{"formula": "H/Ge(111)", "case": "reaction SiCl2(g) + H* → SiHCl2* (insertion in a surface bond) at a surface Ge atom, in-plane supercell area 1.25 nm²", "xc": "r2SCAN+rVV10", "length of the new Si-Ge bond in the product [Å]": 2.39, "length of the new Si-H bond in the product [Å]": 1.48}